CoPtNi$_3$Al$_5$ (space group I4mm), ε$_{biax}$ = +3% in the (001) plane by PBEsol → density of states within about 0.4 eV of the Fermi energy 0.528 states/eV per atom, E$_{strained}$ − E$_{unstrained}$ 5.627 meV/atom, average in-plane stress (σ$_{xx}$ + σ$_{yy}$)/2 (tensile > 0) 2.987 GPa
C$_8$H$_7$Cl$_4$N$_2$O$_2$ (space group P2$_1$/m), under 4.5 GPa pressure by r2SCAN+D3(BJ) → density of states within about 0.4 eV of the Fermi energy 0.036 states/eV per atom
NbVN$_2$ (space group P$\bar{6}$m2) by PBEsol → density of states within about 0.4 eV of the Fermi energy 0.222 states/eV per atom, energy relative to the Imm2 ordering 17.77 meV/atom
Ca$_4$TiRuO$_8$ (space group Cmmm) by r2SCAN-L → density of states within about 0.4 eV of the Fermi energy 0.225 states/eV per atom, spin polarization near E$_F$ -96.12 %, largest on-site spin moment 1.365 Bohr magnetons
Ag$_3$AuIn$_8$ (space group I4/m) by HSE06 (remark: doubtful) → density of states within about 0.4 eV of the Fermi energy 0.312 states/eV per atom
TaWNb2Si4Sb4 (space group I4mm) by r2SCAN+SOC → density of states within about 0.4 eV of the Fermi energy 0.270 states/eV per atom
PdNi6Au2In3 (space group P3m1) by PBEsol → density of states within about 0.4 eV of the Fermi energy 0.884 states/eV per atom
LaTa$_2$Fe$_3$ (space group P4/mmm), without spin polarization by BEEF-vdW → density of states within about 0.4 eV of the Fermi energy 0.852 states/eV per atom
PuTl3 (space group Pm-3m), +4.5% biaxial strain in the (111) plane by r2SCAN+SOC → density of states within about 0.4 eV of the Fermi energy 1.220 states/eV per atom, largest on-site spin moment 5.396 Bohr magnetons, magnitude of the largest atomic orbital magnetic moment 2.183 Bohr magnetons
Sn$_7$Si$_4$C$_3$ (space group R3m) by r²SCAN → density of states within about 0.4 eV of the Fermi energy 0.278 states/eV per atom
Nb$_{15}$V (space group Cmmm) by TASK → density of states within about 0.4 eV of the Fermi energy 1.321 states/eV per atom
Ta3Pt2Ni (space group P21/m), on the lattice of Zr3Pt2Ni by r²SCAN → density of states within about 0.4 eV of the Fermi energy 0.746 states/eV per atom
Ag$_7$AuIn$_2$Sb (space group Cm) by PBEsol → density of states within about 0.4 eV of the Fermi energy 0.297 states/eV per atom
Ti2VMoSe8 (space group Pmm2) by BEEF-vdW → density of states within about 0.4 eV of the Fermi energy 0.545 states/eV per atom
SnGe4C7 (space group P3m1) by r²SCAN → density of states within about 0.4 eV of the Fermi energy 0.164 states/eV per atom
Hf$_4$Ni$_4$BiSb$_3$ (space group Fmm2) by HSE06+D3(BJ) → density of states within about 0.4 eV of the Fermi energy 0.444 states/eV per atom
HfTiCr$_4$ (space group Pmma) by r2SCAN+rVV10 → density of states within about 0.4 eV of the Fermi energy 0.619 states/eV per atom
Mn3Pb (space group P4mm) by LDA → density of states within about 0.4 eV of the Fermi energy 1.087 states/eV per atom, largest on-site spin moment 3.290 Bohr magnetons
NbPt$_4$Se$_8$Te$_2$ (space group P3m1), ε$_{biax}$ = +2.4% in the (0001) plane by rMS-RPBEl → density of states within about 0.4 eV of the Fermi energy 0.355 states/eV per atom
VFe$_5$S$_8$ (space group Pm), ε$_{biax}$ = -1.6% in the (001) plane by PBEsol → density of states within about 0.4 eV of the Fermi energy 0.719 states/eV per atom, E$_{strained}$ − E$_{unstrained}$ 4.690 meV/atom, average in-plane stress (σ$_{xx}$ + σ$_{yy}$)/2 (tensile > 0) -3.216 GPa
Ba$_8$InN$_4$ (space group R$\bar{3}$m) by SCAN (remark: doubtful: the average over energy may be far from the value at the Fermi level itself, and can even change the other way) → density of states within about 0.4 eV of the Fermi energy 0.508 states/eV per atom
RbLiIrCl$_6$ (space group P312) by PBEsol → density of states within about 0.4 eV of the Fermi energy 0.627 states/eV per atom, spin polarization near E$_F$ -32.20 %, largest on-site spin moment 0.567 Bohr magnetons
LuPdAl (space group Pnma) by r²SCAN → density of states within about 0.4 eV of the Fermi energy 0.428 states/eV per atom
Ag$_2$Sn$_2$Te$_3$ (space group P2$_1$/c) by PBEsol → density of states within about 0.4 eV of the Fermi energy 0.280 states/eV per atom